Calculated properties

P substituting for one Co atom at a depth of 3.8 Å in Si-terminated CoSi2(111) was studied in r2SCAN+rVV10 on rescaled rev-vdW-DF2 geometries (remark: the same calculation in rev-vdW-DF2 missed its lab check on pure metals; the thin clean slab is slightly more stable with its upper planes slid), where its substitution energy of P for Co (P referenced to gas-phase PH3 minus 3/2 H2, Co to ferromagnetic bulk Co) equals 1.20 eV. Within ωB97M-V//ωB97X-D3(BJ), the splitting of RhF(OH)⁺ in vacuum into neutral RhF and the OH cation (remark: not checked against measurements) is found to have a dissociation energy at 0 K of 6.35 eV.